First-principles data

hexagonal Mo₄C₂SiGe (space group P-6m2) was studied in PET-OMat-S (machine-learned potential), where its atomic volume equals 13.1 Å³ per atom.

orthorhombic Al₃Ni₂ (space group Immm) (under biaxial strain of -1% in the (100) plane) was studied in r²SCAN+rVV10, where its atomic volume equals 12.8 Å³ per atom.

rhombohedral GeSbTe₃ (space group R-3) was studied in HSE06+D3(BJ), where its atomic volume equals 30.2 Å³ per atom.

Within GGA-PBEsol, Ba2IrO4 (space group I4/mmm) (-1% uniaxial strain along [110]) is found to have an atomic volume of 14.9 Å³ per atom.